| compound | space group | system | method | remark | result | measured |
|---|---|---|---|---|---|---|
| VPd₅ | #129 | double counting: fixed, bands: pbesol, kelvin: 600 | PBEsol+DMFT at 600 K with a fixed double counting, paramagnetic | - | paramagnetic DMFT band gap 0.0 eV; ratio of the DMFT effective mass to the band mass 1.45; γ per formula unit (DMFT) 17.3 mJ/(mol K²); largest long-lived local moment along one axis in paramagnetic DMFT 0.79 Bohr magnetons; max. local √⟨m_z²⟩ (DMFT) 2.07 Bohr magnetons | - |
| Sc₂Ge₅ | #166 | - | r2SCAN | - | calculated density 5.03 g/cm³; energy relative to the most stable decomposition products 103 meV/atom; energy of cohesion 4.33 eV per atom; N(EF) 0.19 per eV per atom | - |
| V₄MnFe₂ | #12 | - | r2SCAN | - | bulk modulus 125 GPa | - |
| NiPtS2 | C2/m | - | r2SCAN+rVV10 | - | magnetization M 0.00 μ_B/atom | - |
| BaNi2Fe2N4 | Cmmm | - | r2SCAN | - | formation enthalpy -0.12 eV per atom | - |
| MoSn₃As₆ | #4 | - | r2SCAN+rVV10 | - | mean atomic volume 21.8 A^3/atom | - |
| In₂S₃ | #156 | spin polarization neglected | r2SCAN+rVV10 | - | formation enthalpy -0.73 eV per atom | In2S3 (I41/amd): formation enthalpy -82.8 kcal/mol (Knudsen mass spectrometry) |
| FeCoCu2Be3 | Cmcm | - | r2SCAN | - | formation enthalpy -0.09 eV per atom | - |
| Cs₂AgO(NO₃) | #29 | - | r2SCAN | - | mean atomic volume 21.1 A^3/atom | - |
| Nb₄Cr₂FeBe₆ | #166 | - | r2SCAN | - | mean atomic volume 12.2 A^3/atom | - |
| Pd2S | Pbam | - | r2SCAN+rVV10 | - | mean atomic volume 16.4 A^3/atom | - |
| LiMgPdSn-type MnFeCoSi(100) | - | - | r2SCAN | - | E_surf 2.30 J/m² | - |
| CuFeSc₂O₅ | #33 | - | r2SCAN+U | the magnetic order is undecided | maximum local magnetic moment 3.41 Bohr magnetons; saturation magnetisation μ_0M_s 0.00 T; E(lowest non-FM order) − E(FM) 0.0 meV per magnetic atom | - |
| ScNbO₄(100) | #109 | - | r2SCAN | - | E_surf 0.74 J/m² | - |
| ScZn₂Ge₂ | #164 | spin polarization neglected | r2SCAN | - | calculated density 5.74 g/cm³; energy of cohesion 3.28 eV per atom; N(EF) 0.31 per eV per atom | - |
| Na₃CaY₃Te₇ | #160 | - | HSE06 | - | calculated minimum direct band gap 1.67 eV; calculated band gap with SOC 0.73 eV | - |
| 2H-GeSi | - | - | r2SCAN+rVV10 | - | calculated density 3.95 g/cm³; energy relative to the most stable decomposition products 27 meV/atom; energy of cohesion 4.41 eV per atom | - |
| KPtTe₃ | #14 | spin polarization neglected | r2SCAN | - | formation enthalpy -0.61 eV per atom | - |
| LiMnFeO₃ | #8 | - | r2SCAN+U | - | formation enthalpy -1.92 eV per atom | - |
| Mg19SiN10Te2 | P63/mmc | - | r2SCAN | - | magnetization M 0.00 μ_B/atom | - |
| BiMnF₆ | #2 | - | r2SCAN+U+rVV10 | the magnetic order is undecided | maximum local magnetic moment 3.30 Bohr magnetons; saturation magnetisation μ_0M_s 0.45 T; E(lowest non-FM order) − E(FM) 0.0 meV per magnetic atom | - |
| tetradymite-type Bi₂Te₂Se | #166 | - | r2SCAN+rVV10 | - | elastic shear modulus 18 GPa; Young modulus 46 GPa | - |
| NbV₂Mn₄Ga | #139 | - | r2SCAN | - | formation enthalpy -0.17 eV per atom | - |
| Sc₂Fe₃Si | #194 | - | PBEsol | the magnetic order is undecided | maximum local magnetic moment 1.45 Bohr magnetons; saturation magnetisation μ_0M_s 0.00 T; magnitude of the spin polarisation P at the Fermi energy 0.00 %; E(lowest non-FM order) − E(FM) -3 meV per magnetic atom | - |
| Cr3Mn3In2 | P4/mmm | - | r2SCAN | - | calculated density 7.12 g/cm³; energy relative to the most stable decomposition products 32 meV/atom; energy of cohesion 3.11 eV per atom; N(EF) 0.48 per eV per atom | - |
| Ni₂ScNbO₆ | #146 | - | r2SCAN+U | - | magnetization M 0.00 μ_B/atom | - |
| Mn5PdPt4 | P4/m | (100) surface | r2SCAN | - | vacuum work function 4.06 eV | - |
| Na₆Mn₃Si₂O₁₀ | #1 | - | r2SCAN+U | - | elastic shear modulus 23 GPa; Young modulus 61 GPa | - |
| Ni₂NbSi | #164 | - | r2SCAN | - | magnetization M 0.00 μ_B/atom | - |
| Al₂ZrO₅ | #63 | - | the RPA on formation and cohesion (on r2SCAN's orbitals) | - | E_coh (RPA) 6.48 eV per atom | - |
| Cs₂Ag₃ZrF₁₂ | #5 | - | r2SCAN | - | formation enthalpy -2.48 eV per atom | - |
| Cu2C | Pnnm | - | r2SCAN | - | calculated density 7.21 g/cm³; energy relative to the most stable decomposition products 877 meV/atom; energy of cohesion 4.26 eV per atom; N(EF) 0.49 per eV per atom | - |